NiIn₂ intermetallic (space group P3̄m1, no. 164) by PBEsol → lowest zone-center optical phonon frequency (negative if imaginary) 64.20 cm⁻¹
cobalt iron carbide (CoFeC₄) (space group R3̄m, no. 166) by PET-OMat-S (machine-learned potential) → lowest zone-center optical phonon frequency (negative if imaginary) -192.0 cm⁻¹
aluminium antimonide (AlSb) (space group Pmmn, no. 59), -1.6% (100) biaxial strain by PBE → lowest zone-center optical phonon frequency (negative if imaginary) -33.22 cm⁻¹
BaGe (space group Cmcm) by LDA → lowest zone-center optical phonon frequency (negative if imaginary) 70.76 cm⁻¹